MoW$_7$ [Im-3m] / r2SCAN / unscreened Drude ħω_p: 7.44 eV / lowest plasmon energy ħω_pl: 15.72 eV / solar-weighted absorptance of an optically thick sample: 38 % / VLT (10 nm film): 17 % / interband ε$_2$ averaged over 800–2500 nm: 21
AuInMgSc [F-43m] / r2SCAN / wavelength at the reflectance minimum: 570 nm / reflectivity at the dip: 39 %
Ni$_2$RuTa [P4/mmm] / r2SCAN / mean atomic volume: 12.9 Å3/atom
GaKSb$_4$ [Pnma] / r2SCAN+rVV10 / number of electrons in occupied 3p states per K atom: 6.0 / VBM-referenced center of mass of the occupied K 3p partial DOS: -14.76 eV / number of electrons in occupied 4s states per Ga atom: 1.2 / VBM-referenced center of mass of the occupied Ga 4s partial DOS: -6.65 eV / number of electrons in occupied 4p states per Ga atom: 2.1 / number of electrons in occupied 5s states per Sb atom: 1.7
CuLaPd$_4$ [P-6m2] / r2SCAN / ħω_p: 3.73 eV / square root of the mean-square Fermi velocity: 4.74 ×10⁵ m/s / figure of merit ρ$_{0λ}$: 17.9 ×10⁻¹⁶ Ω m² / smallest intraband plasma frequency: 3.59 eV / maximum plasma frequency: 4.00 eV / ρλ product along the best axis: 17.1 ×10⁻¹⁶ Ω m²
C$_{26}$H$_{20}$N$_2$S$_6$ [P-1] / r2SCAN+rVV10 / effective electron mass at 13° to the c direction: 4.5 mₑ / conduction-band effective mass 22° off the ac-plane normal: 13 mₑ / electron effective mass at 20° from the normal to the bc plane: 15 mₑ
NbPd$_7$ [I4/mmm] / r2SCAN / number of electrons in occupied 4d states per Nb atom: 3.9 / band center ε_4d − E$_F$ of occupied Nb states: -3.53 eV / number of electrons in occupied 4d states per Pd atom: 9.3 / band center ε_4d − E$_F$ of occupied Pd states: -2.96 eV
In$_2$MgSn [P4/mmm] / r2SCAN / d$_{NN}$(In–In): 3.17 Å / distance between the nearest magnesium and tin atoms: 3.17 Å
KSbBr2F4 [P42/m] / r2SCAN / ΔE$_f$: -2.12 eV/atom
CeYSe3 [Cmcm] / r2SCAN+rVV10 / cerium site moment: 1.00 μB
Cu$_2$F$_7$Tl$_3$ [I4/mmm] / r2SCAN+U / number of electrons in occupied 2p states per F atom: 5.7 / VBM-referenced center of mass of the occupied F 2p partial DOS: -3.22 eV
CaTe$_8$Ti$_4$ [R-3m] / r2SCAN+rVV10 / largest magnetic moment from the spin density integrated over an atomic sphere: 0.69 μB
AuF$_6$Rb [R-3] / r2SCAN / EFG tensor eigenvalue V$_{zz}$ for Rb: 0.99 ×10²¹ V/m² / electric field gradient asymmetry η at the rubidium nucleus: 0.00 / size of the Rb NMR quadrupolar coupling C$_Q$: 3.21 MHz / highest ν$_{NQR}$(Rb): 1.60 MHz / EFG tensor eigenvalue V$_{zz}$ for F: 29.0 ×10²¹ V/m² / electric field gradient asymmetry η at the fluorine nucleus: 0.05
ZrO$_2$ (zirconia) [Pnma] / r2SCAN / compression modulus: 168 GPa; vs observed: bulk modulus 332 GPa (cotunnite, high-pressure phase)
AsLa$_4$OP$_2$ [Cmcm] / r2SCAN+rVV10 / number of electrons in occupied 5d states per La atom: 1.8 / band center ε_5d − E$_F$ of occupied La states: -3.06 eV / number of electrons in occupied 4f states per La atom: 0.2 / band center ε_4f − E$_F$ of occupied La states: -2.53 eV / number of electrons in occupied 4s states per As atom: 1.6 / band center ε_4s − E$_F$ of occupied As states: -10.27 eV
AcPu$_2$Rb$_3$S$_6$ [C2/m] / r2SCAN+rVV10 / plutonium site moment: 4.76 μB